Calculated properties

PBEsol ΔSCF on r2SCAN+rVV10 geometries predicts that a surface Zn atom (bonded to 3 O, and to F of the adsorbate; level with the adsorbate-free surface's top heavy atom) beside the adsorbed product of the step WF6 → WF5* + F* on bare wurtzite ZnO(10-10) (coverage 0.75 per nm²) (remark: its lab check passed, but had no case like this; its calibration, in a metal, may not carry over; the product may have lower forms) has a Zn 2p3/2 binding energy (referenced to the vacuum level of the adsorbate-free surface, calibrated to one measured line) of 1026.26 eV.